Crystal	Space group	Theory	Remark	Incompressibility [GPa]	lab value
CoAl₇MoNb₂	Cm	DFT-PBEsol	-	145	-
TiCo7	P-6m2	DFT-PBEsol	doubtful	229	-
Cu₃Au₂Y₃	P6̄2m	PET-OMat-S (machine-learned potential)	-	79	-
FeRb₂Se₂	Ibam	PET-OMat-S (machine-learned potential)	-	18	-
Pt₂Mo₂W	I4mm	PET-OMat-S (machine-learned potential)	-	258	-
TaPd8	I4/mmm	GFN1-xTB (tight binding)	-	165	-
Pd₃Co₃Fe	R3m	EAM (force field)	-	180	-
CdNi₅P	P4/mmm	DFT-r2SCAN	-	182	-
CdO	Fm-3m	DFT-r2SCAN	-	150	bulk modulus 140 GPa
NdNaO₂	R3̄m	SevenNet-l3i5 (machine-learned potential)	-	73	-
RaAs₂O₆	P3̄1m	DFT-HSE06	-	120	-
RhMg₃O₆	R3̄	PET-OMat-S (machine-learned potential)	-	127	-
AgCo₆	C2/m	EAM (force field)	-	161	-
MoZr₂Si₂	P4/mbm	DFT-PBEsol	-	176	-
Au₃Ta	P6̄m2	DFT-HSE06	-	156	-
Zn₂Au₄FeMn	P4/mmm	PET-OMat-S (machine-learned potential)	-	119	-